First-principles data

When a neutral vacant Si site (Va$_\text{Si}$) in O7 Sc1 Si2 Y1 (C2) (33-atom supercell) is calculated with r2SCAN+rVV10 (remark: doubtful: the run may have ended in a false, metastable or unconverged electronic or spin state), the net spin moment of the cell is 4 μB and the largest spin moment on one atom is 1.300 μB.